According to MS-PBEl, Ti2SiGe (space group Pm) (remark: doubtful: it includes the strain energy of another functional's geometry) has an enthalpy of mixing ΔH_mix from the Cmcm end members TiSi and TiGe of 14.43 meV per atom.